When A15 Nb3Rh is calculated with r2SCAN+rVV10, the density of states within about 0.4 eV of the Fermi level is 0.813 states/eV per atom. When the Ba1 Ir2 Sn2 (101) surface (I4/mmm) (12.5 Å slab) is calculated with DFT (r2SCAN), the mean distance to the nearest neighbour is 2.703 Å, the distance between the film's outermost nuclei is 12.03 Å and the shortest distance between two atoms is 2.490 Å. We ran PET-OMat-S (machine-learned potential) on Ag2 As2 Ga4 S1 Se3 (C2) and found that its volume is 25 Å³ per atom. When Hf substituting for Cr in C40 CrSi2 (P6222) (1 in 9) is calculated with DFT-PBEsol, the substitution energy is 1.0 eV. We ran DFT (r2SCAN) on Ge_C (site 1 of 2) in C3 In1 Ta4 (P6_3/mmc) (5.56% Ge doping) and found that its lattice constant a is 3.175 Å, its lattice constant c is 25.02 Å, its mean distance from the doped site to its 6 nearest neighbours is 2.457 Å and its change in volume per atom is 2.168 %. When Co1 Cu1 H6 K2 (P-3m1) is calculated with hybrid DFT (HSE06), the volume is 13 Å³ per atom. We ran r2SCAN+D3(BJ) on a two-dimensional crystal of Mo2 S3 Te1 (P2/m) (1 monolayer) and found that its formation energy is -0.8 eV per atom. When silica (P1) is calculated with hybrid DFT (HSE06), the theoretical widest gap near the Fermi level is 7.569 eV and the theoretical gap between filled and empty levels is 7.569 eV. When SiO2 (amorphous, fused silica) is measured, the band gap is 9.0 eV (298 K).